{"compound": "TiWO5", "space_group": "Pmm2, No. 25", "method": "DFT-r2SCAN", "volume [Å³/atom]": 13.2}